First-principles data

amorphous HfO2 with a surface OH density of 6.7 nm⁻², surface Hf atom (bonded to 6 O, and to N of the adsorbate; 3.0 Å below the adsorbate-free surface's top heavy atom) beside reacted Zr(NMe2)4 (turned into C8H25N4Zr (with H from the slab, on Hf and O)), adsorbate coverage of 0.84 per nm²; r2SCAN ΔSCF on r2SCAN+rVV10 geometries (remark: its lab check passed, but had no case like this; one small patch, and a learned potential made the glass; its calibration, in a metal, may not carry over; other products may be lower; less sure for a transition metal in a compound); binding energy E_b of the hafnium 4f7/2 level with respect to the vacuum level of the surface without adsorbates (calibrated to one measured line) 20.89 eV